Calculated properties

InSb in Immm by revPBE -> electronic DOS in a window of about ±0.2 eV centered on the Fermi energy 0.394 states/eV per atom, average Fermi velocity 12.37 10⁵ m/s